First-principles data

r2SCAN+rVV10 predicts that the reaction Hf(acac)3* + F* → Hf vacancy + HfF(acac)3(g) at a top Hf atom (originally bonded to 6 F) on HfF4(-111) surface (1.78 nm² supercell) (remark: not checked against measurements; a state may be metastable) has a desorption energy of the volatile etch product of 3.53 eV.
rev-vdW-DF2//r2SCAN+rVV10 predicts that the reaction La(OH)2* + F* → La vacancy + LaF(OH)2(g) at a top La atom (originally bonded to 9 F) on LaF3(0001) surface (1.33 nm² supercell) (remark: not checked against measurements) has a desorption energy of the volatile etch product of 5.56 eV.
ωB97M-V//r2SCAN+rVV10 gives the reaction Al(dmae)* + 2 F* → Al vacancy + AlF2(dmae)(g) (dmae = 2-dimethylaminoethoxide) at a top Al atom (originally bonded to 3 F and 3 O) on surface-fluorinated α-Al2O3(0001), 10.2 F nm⁻² (1.37 nm² supercell with the surface rebuilt) (remark: not checked against measurements; the surface has many rebuilt forms, and lower ones may exist) a desorption energy of the volatile etch product of 6.12 eV.
RPBE//r2SCAN+rVV10 predicts that the reaction Sn(py)* + 4 F* → Sn vacancy + SnF4(py)(g) (py = pyridine) at a top Sn atom (originally bonded to 5 O and 1 F) on rutile SnO2(110) fluorinated to a coverage of 9.3 F atoms/nm² (1.29 nm² supercell) (remark: not checked against measurements; a state may be metastable; sensitive to the slab's thickness) has a desorption energy of the volatile etch product of 0.23 eV.
rev-vdW-DF2//r2SCAN+rVV10 gives the reaction NiI* + F* → Ni vacancy + NiFI(g) at a top Ni atom (originally bonded to 5 F) on NiF2(110) surface (1.20 nm² supercell) (remark: not checked against measurements) a desorption energy of the volatile etch product of 3.90 eV.
ωB97M-V//r2SCAN+rVV10 gives the reaction Hf(acnac)* + 3 Cl* → Hf vacancy + HfCl3(acnac)(g) (acnac = 4-iminopent-2-en-2-olate) at a top Hf atom (originally bonded to 4 O and 3 Cl) on surface-chlorinated monoclinic HfO2(-111) (Cl coverage: 9.2 atoms/nm²) (1.31 nm² supercell) (remark: not checked against measurements; includes the strain of a crowded layer; may include a rearrangement of the surface) a desorption energy of the volatile etch product of 2.56 eV.
RPBE//r2SCAN+rVV10 gives the reaction Hf(py)2* + 4 F* → Hf vacancy + HfF4(py)2(g) (py = pyridine) at a top Hf atom (originally bonded to 6 F; already out on the surface, 6.3 Å from its lattice site) on HfO2(-111) (monoclinic, fluorinated surface, 18.3 F/nm²) (1.31 nm² supercell with the surface rebuilt) (remark: not checked against measurements; crowded by its periodic images; the surface has many rebuilt forms, and lower ones may exist; the surface is metastable, as it has a lower form) a desorption energy of the volatile etch product of 0.42 eV.
r2SCAN+rVV10 predicts that the reaction La(C2H5)2* + Cl* → La vacancy + LaCl(C2H5)2(g) at a top La atom (originally bonded to 8 Cl) on LaCl3(10-10) surface (1.96 nm² supercell) (remark: not checked against measurements) has a desorption energy of the volatile etch product of 4.47 eV.
rev-vdW-DF2//r2SCAN+rVV10 gives the reaction Ni(NH2)2* → Ni vacancy + Ni(NH2)2(g) at a top Ni atom (originally bonded to 5 Cl) on NiCl2(10-14) (1.44 nm² cell) (remark: not checked against measurements; another spin state is close in energy; its electronic state is in doubt) a desorption energy of the volatile etch product of 3.00 eV.
HSE06-D3(BJ)//r2SCAN+rVV10 predicts that the reaction Sr(acnac)2* → Sr vacancy + Sr(acnac)2(g) (acnac = 4-iminopent-2-en-2-olate) at a top Sr atom (originally bonded to 7 F) on SrF2(111) surface (1.29 nm² supercell) (remark: not checked against measurements) has a desorption energy of the volatile etch product of 5.05 eV.
HSE06-D3(BJ)//r2SCAN+rVV10 gives the reaction YI* + 2 F* → Y vacancy + YF2I(g) at a top Y atom (originally bonded to 3 O and 3 F) on surface-fluorinated bixbyite Y2O3(111) (F coverage: 3.1 atoms/nm²) (1.94 nm² supercell) (remark: not checked against measurements; a state may be metastable) a desorption energy of the volatile etch product of 8.71 eV.
RPBE//r2SCAN+rVV10 gives the reaction Al(SCH3)* + 2 F* → Al vacancy + AlF2(SCH3)(g) at a top Al atom (originally bonded to 6 F) on (01-12) surface of α-AlF3 at its hexacoordinate site (1.92 nm² supercell) (remark: not checked against measurements) a desorption energy of the volatile etch product of 2.90 eV.
r2SCAN+rVV10 predicts that the reaction Pb(HCOO)2* → Pb vacancy + Pb(HCOO)2(g) at a top Pb atom (originally bonded to 7 F) on β-PbF2(111) (1.35 nm² cell) (remark: not checked against measurements; may include a rearrangement of the surface; the vacancy's form may be peculiar to r2SCAN+rVV10) has a desorption energy of the volatile etch product of 2.62 eV.
RPBE//r2SCAN+rVV10 predicts that the reaction FeCl* + 2 F* → Fe vacancy + FeF2Cl(g) at a top Fe atom (originally bonded to 5 F) on 5-coordinated surface site of FeF3 (01-12) (1.33 nm² supercell) (remark: not checked against measurements; a state may be metastable) has a desorption energy of the volatile etch product of 2.01 eV.
r2SCAN+rVV10 gives the reaction CuCl(NH3)2* + H* (on O) → Cu vacancy holding 1 H + CuCl(NH3)2(g) at a top Cu atom (originally bonded to 1 O) on bare Cu2O(111) surface (1.24 nm² supercell) (remark: not checked against measurements; a state may be metastable; another spin state is close in energy; its electronic state is in doubt) a desorption energy of the volatile etch product of 3.01 eV.
r2SCAN+rVV10 predicts that the reaction Ca(HCOO)2* → Ca vacancy + Ca(HCOO)2(g) at a top Ca atom (originally bonded to 7 F) on CaF2(111) surface (1.52 nm² supercell) (remark: not checked against measurements) has a desorption energy of the volatile etch product of 5.47 eV.
HSE06-D3(BJ)//r2SCAN+rVV10 predicts that the reaction Mg(N2H4)* + 2 F* → Mg vacancy + MgF2(N2H4)(g) at a top Mg atom (originally bonded to 5 F) on MgF2(110) (1.58 nm² cell) (remark: not checked against measurements) has a desorption energy of the volatile etch product of 6.62 eV.
HSE06-D3(BJ)//r2SCAN+rVV10 gives the reaction Ba(OCH3)* + F* → Ba vacancy + BaF(OCH3)(g) at a top Ba atom (originally bonded to 7 F) on BaF2(111) (1.48 nm² cell) (remark: not checked against measurements) a desorption energy of the volatile etch product of 5.78 eV.
rev-vdW-DF2//r2SCAN+rVV10 predicts that the reaction LaCl3(py)* + 3 H* (on O) → La vacancy holding 3 H + LaCl3(py)(g) (py = pyridine) at a top La atom (originally bonded to 6 O) on bare hexagonal La2O3(0001) (1.20 nm² cell) (remark: not checked against measurements; a state may be metastable) has a desorption energy of the volatile etch product of 3.79 eV.
r2SCAN+rVV10 predicts that the reaction In(N2H4)2* + 3 F* → In vacancy + InF3(N2H4)2(g) at a top In atom (originally bonded to 3 O and 3 F) on surface-fluorinated bixbyite In2O3(111) (F coverage: 3.4 atoms/nm²) (1.78 nm² supercell) (remark: not checked against measurements; a state may be metastable) has a desorption energy of the volatile etch product of 4.44 eV.
rev-vdW-DF2//r2SCAN+rVV10 predicts that the reaction ZrBr4* → Zr vacancy + ZrBr4(g) at a top Zr atom (originally bonded to 6 F) on (-111) surface of β-ZrF4 (1.80 nm² supercell) (remark: not checked against measurements; a state may be metastable) has a desorption energy of the volatile etch product of 0.53 eV.
r2SCAN+rVV10 predicts that the reaction Cu(PMe3)2* + I* → Cu vacancy + CuI(PMe3)2(g) at a top Cu atom (originally bonded to 3 I) on CuI(110) surface (1.52 nm² supercell) (remark: not checked against measurements; includes a rearrangement of the surface; the vacancy's form may be peculiar to r2SCAN+rVV10) has a desorption energy of the volatile etch product of 2.70 eV.
HSE06-D3(BJ)//r2SCAN+rVV10 predicts that the reaction In(PEt3)* + 3 F* → In vacancy + InF3(PEt3)(g) at a top In atom (originally bonded to 6 F) on InF3(01-12) surface (1.17 nm² supercell) (remark: not checked against measurements) has a desorption energy of the volatile etch product of 4.66 eV.
rev-vdW-DF2//r2SCAN+rVV10 gives the reaction Mn(SCH3)* + Cl* → Mn vacancy + MnCl(SCH3)(g) at a top Mn atom (originally bonded to 5 Cl) on MnCl2(10-14) surface (1.58 nm² supercell) (remark: not checked against measurements) a desorption energy of the volatile etch product of 2.68 eV.
HSE06-D3(BJ)//r2SCAN+rVV10 gives the reaction Sn(acnac)2* + 2 F* → Sn vacancy + SnF2(acnac)2(g) (acnac = 4-iminopent-2-en-2-olate) at a top Sn atom (originally bonded to 6 F) on SnF4(001) (1.65 nm² cell) (remark: not checked against measurements) a desorption energy of the volatile etch product of 4.16 eV.
RPBE//r2SCAN+rVV10 gives the reaction YBr2* + F* → Y vacancy + YFBr2(g) at a top Y atom (originally bonded to 8 F) on YF3(010) surface (1.66 nm² supercell) (remark: not checked against measurements) a desorption energy of the volatile etch product of 2.89 eV.
r2SCAN+rVV10 gives the reaction Co(dmae)* + Cl* → Co vacancy + CoCl(dmae)(g) (dmae = 2-dimethylaminoethoxide) at a top Co atom (originally bonded to 5 Cl) on CoCl2(10-14) (1.49 nm² cell) (remark: not checked against measurements; its electronic state is in doubt) a desorption energy of the volatile etch product of 3.29 eV.
rev-vdW-DF2//r2SCAN+rVV10 predicts that the reaction Li(THF)* + F* → Li vacancy + LiF(THF)(g) at a top Li atom (originally bonded to 5 F) on LiF(100) surface (1.18 nm² supercell) (remark: not checked against measurements) has a desorption energy of the volatile etch product of 3.40 eV.
r2SCAN+rVV10 predicts that the reaction Si(hfac)4* + 4 H* (on O) → Si vacancy holding 4 H + Si(hfac)4(g) at a top Si atom (originally bonded to 4 O) on a-SiO2 carrying 1.4 free OH nm⁻² (1.45 nm² supercell) (remark: not checked against measurements; a state may be metastable; another Si also takes a fifth neighbour, which the equation doesn't show; crowded by its periodic images; one patch of a glass that a learned potential made; the site is in a strained three-membered ring; the surface is metastable, as it has a lower form) has a desorption energy of the volatile etch product of 1.73 eV.
r2SCAN+rVV10 predicts that the reaction Cr(CH3)3* → Cr vacancy + Cr(CH3)3(g) at a top Cr atom (originally bonded to 5 F) on 5-coordinated surface site of CrF3 (01-12) (1.27 nm² supercell) (remark: not checked against measurements; a state may be metastable; includes a rearrangement of the surface) has a desorption energy of the volatile etch product of 3.38 eV.
rev-vdW-DF2//r2SCAN+rVV10 predicts that the reaction Cu(py)2* + Cl* → Cu vacancy + CuCl(py)2(g) (py = pyridine) at a top Cu atom (originally bonded to 3 Cl) on CuCl(110) surface (1.60 nm² supercell) (remark: not checked against measurements; the whole slab distorted, so it may not be the real surface) has a desorption energy of the volatile etch product of 2.03 eV.
rev-vdW-DF2//r2SCAN+rVV10 predicts that the reaction Ni(PF3)* → Ni(PF3)(g) at the added Ni atom (originally bonded to 3 Ni) on Ni(111) with an adatom (1.30 nm² supercell) (remark: not checked against measurements; a state may be metastable) has a desorption energy of the volatile etch product of 3.01 eV.